Q: What does rev-vdW-DF2 give for a parallel bilayer of InSe midway between AbbA BccB and AbbA CaaC stacking (at -2% biaxial strain, sites lettered from the bottom, anions in capitals) (remark: not checked against measurements; sensitive to the choice of valence shells)?
A: The energy difference ΔE from the AbbA BccB stacking order is 17.28 meV per unit cell and the interlayer gap Δz between the interfacial atomic planes is 3.174 Å.

Q: What does DFT (r2SCAN) give for an O atom (bonded to 1 In and 3 Zn; 2.89 Å from the defect) at an O vacancy holding one H (charge -1; as H on metal; the missing O was bonded to 1 Ga and 3 Zn; nearest metals Zn at 2.0 Å, Ga at 2.0 Å, In at 2.1 Å, Zn at 2.8 Å and Ga at 2.9 Å) in a-InGaZnO4 (cooling rate 3 K/ps) (remark: such values missed their lab check; a learned potential made the glass; metals trap two of the electrons, and in HSE06 such forms are almost never as stable as charge +1)?
A: The C_Q(¹⁷O) is 1.39 MHz and the EFG asymmetry parameter η is 0.58.

Task: estimate the DFT (r2SCAN) result for an extra F atom in amorphous WSi2 (mean over cells, most stable site half filled in equilibrium with ideal F2 gas) (remark: not checked against measurements; a cell of the glass isn't fully settled; a most stable site has a host atom moved to another place, and a lower one may have been missed; a learned potential made the glass).
Answer: common logarithm of the gas pressure p (bar) at 25 °C -79.3, common logarithm of the gas pressure p (bar) at 100 °C -61.7 and common logarithm of the gas pressure p (bar) at 400 °C -30.5

Task: estimate the DFT (r2SCAN) result for the hcp Ru(0001) / 7 C atoms per nm² / hcp Ru(0001) junction (listed from the bottom up, close-packed rows parallel) (remark: this method missed its lab check; an idealized interface).
Answer: minimum work of separation 4.66 J m-2

Q: What does DFT (r2SCAN) give for the recoil ejection of Cl from the surface of chlorine-terminated Si0.5Ge0.5 (100) in the 2×1 reconstruction with singly capped dimer atoms (Cl bonded to 1 surface Si atom and 0.11 Å lower than the highest atom, initial velocity along the outward normal, 1.22 nm² supercell, T = 0 K) (remark: on a coarse k-mesh that may miss the band edges)?
A: The calculated pre-kick E_gap of the slab is 1.51 eV.

Q: What does r2SCAN+rVV10 give for one Al atom on free-standing pristine graphene, at 4% biaxial tension (remark: this method missed its lab check)?
A: The depth of the deepest binding site below the free-atom energy (positive if bound) is 1.39 eV, the penetration transition-state energy vs. free atom is 5.76 eV, the most favorable site energy measured from bulk aluminum is 2.34 eV and the relative energy of the pass-through transition state (zero: Al atom in its bulk) is 9.49 eV.

Q: What does r2SCAN+rVV10 give for Y-doped rocksalt Al0.83Sc0.17N with 4.17% of the cation sites substituted (zero stress, one Al38Sc8Y2N48 special quasirandom structure (SQS)) (remark: not checked against measurements)?
A: The a is 4.175 Å.

Task: estimate the HSE06 at r2SCAN's lattice result for the Be–H complex (Be_Ga–H_i) in beta-gallium sesquioxide (charge +1, at a 4-fold site of Ga, C1 symmetry, local vibrational mode: the 3rd highest of 3, mainly a stretch of O-Be) (remark: its lab check passed, but had no case like this; may lie within the host's longitudinal optical band).
Answer: vibrational frequency in the harmonic approximation 843 1/cm

Q: What does LAK on r2SCAN geometries give for an O atom (bonded to 2 In and 1 Zn at 1.91 to 2.10 Å) in non-crystalline In-Zn oxide of metal composition In:Zn = 5:1 (quenched structure 1, no defects) (remark: such values missed their lab check; a learned potential made the glass)?
A: The C_Q(¹⁷O) is 3.52 MHz.

Q: What does ωB97M-V//ωB97X-D3(BJ) give for the process e⁻ + W(NH2)3 → W(NH2)2⁻ + NH2 (DEA, gas phase) (remark: not checked against measurements)?
A: The thermochemical threshold Eth(0 K) is 3.35 eV.

Q: What does DFT (LDA) give for the AbA/CaC/AcA/CaC polytype of 4-layer MoS2 (site order: bottom to top, uppercase = anion) (remark: not checked against measurements)?
A: The valence band edge referenced to the upper vacuum level is -5.451 eV and the conduction-band minimum (CBM) measured from the upper-surface vacuum level is -4.602 eV.

Task: estimate the RPBE + Boltzmann transport result for Cu2Cd Laves phase [P63/mmc] (remark: the same calculation in r2SCAN missed its lab check).
Answer: phonon-limited electrical resistivity along a at 673 K 16.0 micro-ohm cm, electron-phonon resistivity at 673 K along [001] 19.2 micro-ohm cm and direction-averaged phonon-limited resistivity at 673 K 16.9 micro-ohm cm

Q: What does B3LYP-D4/C-PCM give for the first transition state in the aqueous oxidation of the Ge-Ge bond of Ge(GeH3)(OH)2-GeH3 (a cluster model of germanium) by ClO⁻ (3 further explicit waters, etchant at 1 mol/L, multistep oxidation; at this point: Ge-O forms)?
A: The Ge–Ge distance to the leaving group is 2.446 Å, the imaginary frequency magnitude is 58 1/cm, the germanium–oxygen separation along the forming bond is 2.709 Å and the angle between the forming bond and the leaving-group bond is 79 °.

Task: estimate the HSE06 on r2SCAN geometries result for an O atom (bonded to 3 In; 3.47 Å from the defect) at interstitial H (charge +1; as a hydroxyl; nearest metals In at 2.4 Å, In at 2.8 Å, In at 2.8 Å, In at 2.9 Å and Ga at 3.0 Å) in a-In–Ga–Zn–O with cation ratio In:Ga:Zn = 4:1:1 (remark: such values missed their lab check; a learned potential made the glass).
Answer: C_Q(¹⁷O) 3.75 MHz

Q: What does ωB97M-V/SMD//B3LYP-D4 give for the first intermediate in the aqueous cleavage of the Si-Sn bond of SiF3-SnH3 (a cluster model of SiGeSn) by HF (3 further explicit waters, etchant at 1 mol/L, associative path; at this point: adduct)?
A: The Si-Sn Wiberg bond order (bond to the leaving group) is 0.87, the central Si atomic charge (IAO) is 1.65 e and the partial charge on the leaving tin from intrinsic atomic orbital analysis is 0.40 e.

Task: estimate the r2SCAN on r2SCAN+rVV10 geometries result for MoS2 (2H polytype, P63/mmc) containing 3.7×10²⁰ Nb atoms per cm³ on 2% of its Mo lattice sites (layered bulk crystal, periodic neutral dopants, pristine r2SCAN+rVV10 cell, no SOC) (remark: not checked against measurements).
Answer: energy of the conduction valley at K relative to the band edge (undoped host) 0.064 eV and change on doping in the energy of the conduction valley at K relative to the band edge 0.004 eV

Q: What does PBEsol on r2SCAN geometries give for Na on Ni's site in NiSi [Pnma] (remark: not checked against measurements)?
A: The solution energy of Na relative to bulk Na and bulk Ni is 4.42 eV.

Task: estimate the PBE0-D3(BJ)//ωB97X-D3(BJ) result for gas-phase negative ion formation via e⁻ + SiHCl → SiCl⁻ + H (remark: not checked against measurements).
Answer: thermochemical threshold Eth(0 K) 1.64 eV

Task: estimate the r2SCAN+rVV10 result for the reaction [C6H4N3]* + Ru(tmm)(CO)3 → [C6H4N3]Ru(tmm)(CO)2* + CO (Ru(tmm)(CO)3 = tricarbonyl(trimethylenemethane)ruthenium) at a full inhibitor layer of benzotriazole (bound by benzotriazole → C6H4N3* + ½ H2; 4.7 per nm²) on bare Cu(111) (1.48 nm² cell) (remark: not checked against measurements; from a constrained structure, not a true saddle).
Answer: transition-state energy relative to the separated reactants 3.99 eV and surface reaction barrier starting from the adsorbed state 4.44 eV

Q: What does PBEsol (partly with r2SCAN force constants) + T-matrix and Boltzmann transport give for a substitutional Sb impurity at the Sn site in rutile tin(IV) oxide (charge state +1, free-carrier scattering neglected, defect concentration 1 × 10²⁰ cm⁻³, directionally averaged) (remark: the same calculation in r2SCAN missed its lab check on dopants that give free carriers; the defect's scattering is probably a little low)?
A: The 300 K lattice thermal conductivity with phonon MFPs boundary-limited to 20 nm is 10.5 W m-1 K-1, the 300 K lattice thermal conductivity with phonon MFPs boundary-limited to 100 nm is 19.7 W m-1 K-1 and the 300 K lattice thermal conductivity with phonon MFPs boundary-limited to 1000 nm is 30.3 W m-1 K-1.

Q: What does transition-state theory on ωB97M-V//r2SCAN+rVV10 give for the reaction [C2H3O2]* + HfCp2Cl2 → Cl* + [C2H3O2]Hf(C5H5)2Cl* (HfCp2Cl2 = dichlorobis(cyclopentadienyl)hafnium) at a full inhibitor layer of acetic acid (bound by AcOH + OH* → C2H3O2* + H2O; 6.7 per nm²) on amorphous HfO2 surface with an OH density of 6.7 nm⁻² (1.19 nm² surface unit cell, gas-phase pressure of 10 Pa) (remark: not checked against measurements; a higher saddle may lie on the way; an unconfirmed saddle; in the adsorbed product the ligand only bridges to the surface; one patch of a glass that a learned potential made; the product can fall back, so it assumes a further step that takes 1 s; with estimated vibrations)?
A: The log₁₀ of the net reaction rate per surface site (s⁻¹) at 150 °C, side reactions ignored is -16.5, the log₁₀ of the net reaction rate per surface site (s⁻¹) at 250 °C, side reactions ignored is -16.3 and the log₁₀ of the net reaction rate per surface site (s⁻¹) at 350 °C, side reactions ignored is -16.1.

Task: estimate the transition-state theory on CCSD(T)//PBE0-D3(BJ) result for the gas-phase reaction Si(nBu)F3 → SiHF3 + C4H8 (C4H8: 1-butene) (remark: not checked against measurements).
Answer: log10 of the high-pressure-limit unimolecular rate constant k∞ in s⁻¹ at 200 °C -24.5, log10 of the high-pressure-limit unimolecular rate constant k∞ in s⁻¹ at 300 °C -17.9 and log10 of the high-pressure-limit unimolecular rate constant k∞ in s⁻¹ at 400 °C -13.3

Task: estimate the PBE0-D3(BJ)//ωB97X-D3(BJ) result for gaseous Hf(OMe)4(OH2) (name: aquatetramethoxohafnium) (remark: not checked against measurements; more diffuse functions might bind the anion more; the ion is at best metastable).
Answer: electron affinity (adiabatic) 0.01 eV and anion vertical detachment energy 0.21 eV

Task: estimate the DFT (PBEsol) result for polar orthorhombic (Pca2_1) Hf0.5Zr0.5O2, Y on 12.5% of cation sites, Ge on 6.25% of cation sites, compensating O vacancies on 3.12% of O sites (zero external stress, one Hf13Zr13Y4Ge2O62 SQS supercell, one domain, index 1 for the long axis and 3 for the polar axis, pointing along P relative to fluorite) (remark: not checked against measurements; functionals disagree widely).
Answer: piezoelectric stress constant e33 -1.19 C/m²